Computed values

Q: What does r2SCAN+rVV10 shifted to the HSE06 gap give for CsTlCu2I4 (space group I222)?
A: The a-axis refractive index at 589 nm is 2.19, the refractive index n along [010] at λ = 589 nm is 2.13 and the refractive index along the c axis at 589 nm is 2.12.

Q: What does r2SCAN+rVV10 shifted to the HSE06 gap give for C3H6N8O (space group P21/c)?
A: The index of refraction at 589 nm for light polarized 5° from the c-axis is 1.49, the refractive index n along [010] at λ = 589 nm is 1.91 and the 589 nm index of refraction with vibration direction approximately normal to (100) is 1.97.

Q: What does r2SCAN shifted to the HSE06 gap give for LaSe2F (space group Cm)?
A: The refractive index n along [010] at λ = 589 nm is 2.39, the index of refraction at 589 nm for light polarized 27° from the c-axis is 2.87 and the n(589 nm) at 52° from the a axis is 3.25.

Q: What does r2SCAN shifted to the HSE06 gap give for PbLuF5 (space group C2/c)?
A: The n(589 nm) at 39° from the a axis is 1.73, the refractive index n along [010] at λ = 589 nm is 1.74 and the index of refraction at 589 nm for light polarized 42° from the c-axis is 1.75.

Q: What does r2SCAN shifted to the HSE06 gap give for AcF6Ga (space group R-3m)?
A: The refractive index for 589 nm light polarised normal to the c axis is 1.55 and the refractive index along the c axis at 589 nm is 1.58.

Task: estimate the r2SCAN shifted to the HSE06 gap result for Ag2F7Hg2K (space group Imm2).
Answer: a-axis refractive index at 589 nm 1.80, refractive index n along [010] at λ = 589 nm 1.82 and refractive index along the c axis at 589 nm 1.80

Q: What does r2SCAN+rVV10 shifted to the HSE06 gap give for K2PrSmS4 (space group P2/m)?
A: The index of refraction at 589 nm for light polarized perpendicular to the ab-plane is 2.18, the refractive index n along [010] at λ = 589 nm is 2.33 and the a-axis refractive index at 589 nm is 2.34.

Q: What does r2SCAN+U shifted to the HSE06 gap give for AgCrO7P2 (space group P21/c)?
A: The 589 nm index of refraction with vibration direction approximately normal to (100) is 1.78, the index of refraction at 589 nm for light polarized 9° from the c-axis is 1.80 and the refractive index n along [010] at λ = 589 nm is 1.80.